DFT results

LiGd2RuO6 in P21/c was studied in Boltzmann equation in r2SCAN (remark: without scattering by spins), where its lattice thermal conductivity anisotropy ratio κ_max/κ_min at room temperature (BTE, r2SCAN) equals 1.11, its smallest principal value of the lattice thermal conductivity tensor at room temperature from the Boltzmann transport equation with r²SCAN equals 3.36 W m-1 K-1 and its isotropic average of the lattice thermal conductivity at room temperature at the r2SCAN level equals 3.51 W m-1 K-1.